DFT results

We ran WC on a film with its surfaces parallel to the (010) planes of Ta-Ru compound TaRu (slab thickness of about 10 Å) and found that its D(E) averaged from about 0.2 eV below to about 0.2 eV above E$_{F}$ is 0.885 states/eV per atom.

When the (010) surface plane of Pt-Ni-Cu compound PtNi$_{2}$Cu$_{3}$ (Cm) (film 6.5 angstroms in thickness) is calculated with vdW-DF-C09, the total magnetic moment per atom is 0.14 μB/atom.

We ran SG4 on the $\mathrm{In_{Ge}}$ defect (next to 1 Ge and 3 Si) in SnGeSi$_{4}$ (P3m1) (1 out of 6) (remark: doubtful: it includes the strain energy of another functional's geometry) and found that its substitutional energy is 0.58 eV.

When the $\mathrm{Co_{Mo}}$[0] defect in Mo-Co compound MoCo$_{5}$ (R-3c) (36-atom supercell) is calculated with DFT-r2SCAN, the mean radial shift ⟨Δr⟩ of the defect's first neighbours (negative if inward) is -0.052 angstrom and the max. displacement of host atoms is 0.055 angstrom.